First-principles data

[DFT-r2SCAN] U2N2Se (P-3m1, #164): magnetic moment = 0.00 μB per atom
[DFT-r2SCAN] Mg2Ni3Rh (P6_3/mmc, #194): magnetic moment = 0.25 μB per atom
[DFT-r2SCAN] Li3Cr2TiS6 (C2/m, #12): magnetic moment = 0.00 μB per atom
[DFT-r2SCAN] FePd4Cu3 (P4/mmm, #123): magnetic moment = 0.51 μB per atom
[r2SCAN+U+rVV10] Fe2RhCl8 (Cm): magnetic moment = 0.00 μB per atom
[DFT-r2SCAN] Cs3CuF6 (C2/m, #12): magnetic moment = 0.00 μB per atom
[DFT-r2SCAN] Cs2AmF6 (P-3m1, #164): magnetic moment = 0.56 μB per atom
[r2SCAN+U] BaCoIrO6 (P312, #149): magnetic moment = 0.00 μB per atom